First-principles data

ordered Ta0.5Nb0.5P in Pmm2, no. 25, ε_[100] = -1%, uniaxial by PBEsol -> volume 15 Å³ per atom
Ag6ZnSi in Pmm2, no. 25, +1.5% biaxial strain parallel to (001) by WC -> volume 17 Å³ per atom